formula	symmetry	system	theory	remark	VBM depth below vacuum [eV]
Y3Sc2InN6(010) surface	Cmmm	14.2 Å film	HSE06	-	3.88
InSiS3	P-31m	isolated sheet, 3 layers	HSE06+D3	-	6.84
BaSr2CrF8(110) surface	P-1	10.6 Å film	r2SCAN+rVV10	-	4.64
Cd5S2Se3(11-20) surface	R3m	6.3 Å film	rev-vdW-DF2	-	5.82
SrSeO3(001) surface	P21/m	6.2 Å film	r2SCAN	-	5.82
MgGeO3 ilmenite(10-11) surface	-	16.4 Å film	TASK	-	6.04
CaAg2S2(11-20) surface	P-3m1	6.2 Å film	r2SCAN	-	4.90
SrPtPoO6(11-20) surface	P312	8.1 Å film	HSE06	-	6.71
TaNbP2(010) surface	Pc	9.4 Å film	r2SCAN	-	4.02
CaBiO2I(100) surface	I4mm	8.0 Å film	optB86b-vdW	-	5.40
Na2H6PtO6	P-3	sheet, 2 layers	r2SCAN+rVV10	-	4.93
Ca2ZrO4(010) surface	Pbam	4.9 Å film	HSEsol	-	5.81
wurtzite CdO	P63mc	(11-20) surface, 3.6 Å film	PBEsol+D3	-	6.12
SnPt3S4Se4	Cm	isolated sheet, 2 layers	HSE06+D3(BJ)	doubtful	6.19
Rb2OsO4(101) surface	I-42m	15.2 Å film	MS1	-	3.58
Tl2HSBr(100) surface	P21/m	12.0 Å film	LDA	-	5.15
HgGa2Se2	-	slab model of the (010) surface, about 9 Å thick ({11-20} on the underlying hexagonal axes), with S for the outermost Se	HSE06	-	5.29
AuGaSe2	I-42m	(101) surface, 10.3 Å film	WC	-	5.82
ScBi3O6(010) surface	P21/c	12.3 Å film	r2SCAN	doubtful: the cell isn't fully relaxed	5.68
ScAlO3(010) surface	P21/m	8.1 Å film	PBEsol	-	5.46
MgCd2Se2Te(11-20) surface	P3m1	4.4 Å film	r2SCAN	-	6.07
LiGaPb2O6(10-10) surface	P-31m	9.3 Å film	r2SCAN	-	6.57
Hf2TiSnS8	C2/m	sheet, 2 layers	MVS	-	7.00
Na2LiRhH6(110) surface	Fm-3m	7.6 Å film	HSEsol	-	6.17